First-principles data

GGA-PBEsol predicts that Mg-doped t-HfO2 (P42/nmc) with 3.12% cation substitution, 1.56% charge-compensating and 1.56% uncompensated O vacancies per O site (unstressed, disorder represented by a single Hf31MgO62 quasirandom cell) (remark: the same calculation in r2SCAN+rVV10 missed its lab check; the tetragonal cell is distorted, and is tetragonal only on average) has an energy difference from the polar Pca2_1 phase, E − E(Pca2_1) of 52.4 meV per formula unit.
r2SCAN+rVV10 predicts that Ga,V co-doped antipolar orthorhombic Pbca Hf0.5Zr0.5O2 with 9.38% Ga and 9.38% V on the cation sites (unstressed, disorder represented by a single Hf13Zr13Ga3V3O64 quasirandom cell) (remark: not checked against measurements) has an energy difference from the polar Pca2_1 phase, E − E(Pca2_1) of 35.4 meV per formula unit.
HSE06 on r2SCAN+rVV10 geometries predicts that the P21/c monoclinic phase of HfO2 with Ga dopants on 9.38% of cation sites and V co-dopants on 9.38% (unstressed, disorder represented by a single Hf26Ga3V3O64 quasirandom cell) (remark: not checked against measurements) has an energy difference from the polar Pca2_1 phase, E − E(Pca2_1) of -61.5 meV per formula unit.
r2SCAN meta-GGA gives the P21/c monoclinic phase of ZrO2 with Ba dopants on 6.25% of cation sites and Nb co-dopants on 12.5% (unstressed, disorder represented by a single Zr26Nb4Ba2O64 quasirandom cell) (remark: not checked against measurements) an energy difference from the polar Pca2_1 phase, E − E(Pca2_1) of -56.0 meV per formula unit.
r2SCAN+rVV10 predicts that tetragonal (P42/nmc) ZrO2 with Sc on 6.25% of the cation sites and W on 3.12% of the cation sites (stress-free, one quasi-random Zr29Sc2WO64 cell) (remark: this method missed its lab check) has an energy difference from the polar Pca2_1 phase, E − E(Pca2_1) of 22.8 meV per formula unit.
HSE06 on r2SCAN+rVV10 geometries predicts that Ca,W co-doped antipolar orthorhombic Pbca HfO2 with 6.25% Ca and 6.25% W on the cation sites (unstressed, disorder represented by a single Hf28Ca2W2O64 quasirandom cell) (remark: not checked against measurements) has an energy difference from the polar Pca2_1 phase, E − E(Pca2_1) of -10.2 meV per formula unit.
r2SCAN+rVV10 gives non-polar orthorhombic Hf0.75Zr0.25O2 (space group Pbcn) doped with 6.25 cat.% Sc and charge-balanced by oxygen vacancies on 1.56% of oxygen sites (unstressed, disorder represented by a single Hf23Zr7Sc2O63 quasirandom cell) (remark: not checked against measurements) an energy difference from the polar Pca2_1 phase, E − E(Pca2_1) of 90.3 meV per formula unit.
r2SCAN meta-GGA gives Sr,Ta co-doped antipolar orthorhombic Pbca ZrO2 with 3.12% Sr and 6.25% Ta on the cation sites (unstressed, disorder represented by a single Zr29Ta2SrO64 quasirandom cell) (remark: not checked against measurements) an energy difference from the polar Pca2_1 phase, E − E(Pca2_1) of -10.5 meV per formula unit.
GGA-PBEsol gives antipolar orthorhombic ZrO2 (Pbca) with 6.25% of the cations replaced by Ta and 3.12% of the anions by N (unstressed, disorder represented by a single Zr30Ta2O62N2 quasirandom cell) (remark: not checked against measurements) an energy difference from the polar Pca2_1 phase, E − E(Pca2_1) of -9.6 meV per formula unit.
DFT-LDA gives HfO2, tetragonal, S.G. P42/nmc, cation sites 3.12% Si and 3.12% Ce (unstressed, disorder represented by a single Hf30SiCeO64 quasirandom cell) (remark: the same calculation in r2SCAN+rVV10 missed its lab check; the tetragonal cell is distorted, and is tetragonal only on average) an energy difference from the polar Pca2_1 phase, E − E(Pca2_1) of 6.5 meV per formula unit.
r2SCAN+rVV10 gives t-HfO2 (P42/nmc) co-doped on the anion sublattice with 1.56% N and 1.56% F (fully relaxed Hf32O62NF supercell) (remark: this method missed its lab check) an energy difference from the polar Pca2_1 phase, E − E(Pca2_1) of 85.0 meV per formula unit.
r2SCAN meta-GGA gives La,V co-doped antipolar orthorhombic Pbca ZrO2 with 9.38% La and 9.38% V on the cation sites (unstressed, disorder represented by a single Zr26La3V3O64 quasirandom cell) (remark: not checked against measurements; the polar phase is strongly distorted) an energy difference from the polar Pca2_1 phase, E − E(Pca2_1) of 44.0 meV per formula unit.
r2SCAN meta-GGA gives monoclinic (P21/c) Hf0.5Zr0.5O2 with Ho on 18.8% of the cation sites and compensating vacancies on 4.69% of the O sites (stress-free, one quasi-random Hf13Zr13Ho6O61 cell) (remark: not checked against measurements; the polar phase is strongly distorted; a more distorted form of the stress-free polar phase is lower) an energy difference from the polar Pca2_1 phase, E − E(Pca2_1) of -21.6 meV per formula unit.
r2SCAN+rVV10 gives Ba,Ta:Hf0.5Zr0.5O2, orthorhombic Pbcn, 3.12% Ba + 6.25% Ta on cation sites (unstressed, disorder represented by a single Zr15Hf14Ta2BaO64 quasirandom cell) (remark: not checked against measurements) an energy difference from the polar Pca2_1 phase, E − E(Pca2_1) of 68.1 meV per formula unit.
r2SCAN+rVV10 predicts that Zn,W co-doped antipolar orthorhombic Pbca ZrO2 with 3.12% Zn and 3.12% W on the cation sites (unstressed, disorder represented by a single Zr30ZnWO64 quasirandom cell) (remark: not checked against measurements) has an energy difference from the polar Pca2_1 phase, E − E(Pca2_1) of -13.0 meV per formula unit.
HSE06 on r2SCAN+rVV10 geometries gives Ge,Ce co-doped antipolar orthorhombic Pbca Hf0.5Zr0.5O2 with 3.12% Ge and 3.12% Ce on the cation sites (unstressed, disorder represented by a single Hf15Zr15GeCeO64 quasirandom cell) (remark: not checked against measurements) an energy difference from the polar Pca2_1 phase, E − E(Pca2_1) of 9.4 meV per formula unit.
GGA-PBEsol gives antipolar orthorhombic (Pbca) ZrO2 with Sc on 6.25% of cation sites, compensating vacancies on 1.56% and uncompensated vacancies on 3.12% of O sites (unstressed, disorder represented by a single Zr30Sc2O61 quasirandom cell) (remark: not checked against measurements) an energy difference from the polar Pca2_1 phase, E − E(Pca2_1) of -8.9 meV per formula unit.
r2SCAN+rVV10 predicts that P42/nmc Y:HfO2 (12.5% Y on the cation sublattice, 3.12% compensating V_O on the O sublattice, dopants filling adjacent (010) cation planes in sequence, indexed in the polar-phase cell) (fully relaxed Hf28Y4O62 supercell) (remark: this method missed its lab check; the tetragonal cell is distorted, and is tetragonal only on average) has an energy difference from the polar Pca2_1 phase, E − E(Pca2_1) of -0.8 meV per formula unit.
GGA-PBEsol gives monoclinic-phase HfO2 (P21/c) with 3.12% of anion sites occupied by S (fully relaxed Hf32O62S2 supercell) (remark: not checked against measurements) an energy difference from the polar Pca2_1 phase, E − E(Pca2_1) of -63.9 meV per formula unit.
r2SCAN+rVV10 gives HfO2, tetragonal, S.G. P42/nmc, cation sites 3.12% Mg and 6.25% Ta (unstressed, disorder represented by a single Hf29Ta2MgO64 quasirandom cell) (remark: this method missed its lab check) an energy difference from the polar Pca2_1 phase, E − E(Pca2_1) of 70.5 meV per formula unit.
r2SCAN+rVV10 predicts that tetragonal (P42/nmc) ZrO2 with Ge on 3.12% of the cation sites and Ce on 3.12% of the cation sites (stress-free, one quasi-random Zr30GeCeO64 cell) (remark: this method missed its lab check) has an energy difference from the polar Pca2_1 phase, E − E(Pca2_1) of -10.1 meV per formula unit.
r2SCAN+rVV10 predicts that monoclinic-phase Hf0.5Zr0.5O2 (P21/c) with 6.25% of anion sites occupied by Se (unstressed, disorder represented by a single Hf16Zr16O60Se4 quasirandom cell) (remark: not checked against measurements) has an energy difference from the polar Pca2_1 phase, E − E(Pca2_1) of -75.0 meV per formula unit.